DFT results

1. BiSb (11-20) surface in R3m, #160, slab thickness = 4.5 Å: PBE EA 4.30 eV
2. Al2O3, (0001) film, about 11 Å thick: HSE06@PBE EA 1.38 eV
3. SnZrS4 in P2/m, #10, atomically thin sheet, number of layers: 1: HSEsol EA 6.18 eV
4. BiSnSbTe4, neutral bismuth-on-antimony antisite in a sheet, 28-atom supercell: PBE+D3(BJ) EA 4.22 eV